DFT results

At the PBEsol on HSE06 geometries level, B on the N site in h-boron nitride (at the measured lattice, charge -1, spin 1/2, about C3v symmetry, nucleus: N with 3 B at 1.42 to 1.46 Å, 2.61 Å from the atom with the most spin, mean of 6 alike) shows an isotropic ¹⁴N hyperfine coupling a of -0.85 MHz, an axial ¹⁴N hyperfine coupling b (A∥ = a + 2b) of 0.57 MHz, a quadrupole coupling eQVzz/h of ¹⁴N of -0.81 MHz and a net spin on the atom (in its Voronoi cell) of 0.012 electrons.
According to DD-r2SCAN, an interstitial H atom in zinc-blende ZnTe (net spin 1 μB at charge 0 and 0 μB at charge -1) (remark: one charge is never the lowest (negative U)) has a mass-weighted displacement ΔQ between the charge states (0/-1) of 14.67 amu^½ Å and a largest displacement of an atom between the charge states (0/-1) of 2.40 Å.
According to r2SCAN ΔSCF, an N atom (bonded to 5 Ti at 2.04 to 2.22 Å; 3.7 Å from the defect's centre; in the electrode's outer plane) at La on Si's site (2.9 Å into the amorphous SiO2 from the electrode's outer plane) in a stack of sandwich of non-crystalline SiO2 between TiN(001) slabs (oxygen content raised by 1.7 atoms per nm²) (remark: atoms' shifts narrowly missed their lab check; one small model of the interface; atoms move off their sites) has a core-level N 1s binding energy (from the Fermi level, calibrated to one measured line) of 396.65 eV and a core-level N 1s binding-energy shift (relative to the mean line inside the electrode without the defect) of -0.58 eV.
According to HSE06 ΔSCF, a Si atom (bonded to 1 O at 1.70 Å and 2 Si at 2.42 to 2.43 Å; 0.0 Å from the defect's centre; 0.1 Å into the Si from the Si/SiO2 interface at the channel's lower face) at a Si dangling bond (backed by two Si and one O) (charge -1; 0.1 Å into the Si from the Si/SiO2 interface at the channel's lower face) in a stack of ZrO2/SiO2 gate stack on Si(001) (remark: atoms' shifts narrowly missed their lab check; one small model of the interface; the frozen core made Si's shifts 12% too large in test molecules) has a core-level Si 2p binding-energy shift (relative to the mean line inside the Si without the defect) of -0.56 eV.
At the r2SCAN with HSE06 band edges level, Er substituting for Al in Al7BN8 (Cm) (an ordered alloy, on the 4b site with 4 N neighbours at a mean 1.90 Å, with chemical potentials relative to the elements of 0 eV for Er and 0 eV for Al) (remark: not converged with the cell's size; the guest's 4f shell is frozen; not checked against measurements) shows a formation energy with Fermi level at valence band top (charge +2) of -1.08 eV, a formation energy with Fermi level at valence band top (charge 0) of 1.08 eV and a formation energy with Fermi level in mid gap of 1.08 eV.
According to r2SCAN+rVV10 on rev-vdW-DF2 geometries, an ordered monolayer of the amine C12H27N (R-NH2 → RNH2*, R = dodecyl) on adsorbate-free Pd(111) surface (4.36 molecules per nm², 2 per cell) (remark: not checked against measurements; r2SCAN+rVV10's magnetism here may be an artefact) has a reaction energy per molecule (from the uncoated surface and the gas, negative if favourable) of -1.97 eV and a work function of the uncoated surface of 5.34 eV.
According to r²SCAN, an added oxygen atom in amorphous Ta39Al14N47 (mean over cells, without zero-point energy) (remark: not checked against measurements; a most stable site has a host atom moved to another place, and a lower one may have been missed; a lower path may have been missed; an unconverged hop may be higher; the glass itself settled at a site, which makes this unsure; for H in metallic glasses such barriers are mostly above the measured ones; a learned potential made the glass) has an activation energy of diffusion of 2.66 eV.
According to HSE, polar orthorhombic (Pca21) Hf0.5Zr0.5O2 with La on 12.5% of the cation sites and Mo on 6.25% of the cation sites (stress-free, one quasi-random Hf13Zr13La4Mo2O64 cell, single domain, axis 1 the long one and 3 along the polarization as counted from fluorite) (remark: not checked against measurements; the polar phase is strongly distorted; uncertain, as one strain is very soft) has a piezoelectric constant d33 of -33.2 pm/V, a piezoelectric constant d31 of -140.7 pm/V, a piezoelectric constant d32 of 31.5 pm/V, a piezoelectric constant d15 of -51.8 pm/V and a piezoelectric constant d24 of -21.6 pm/V.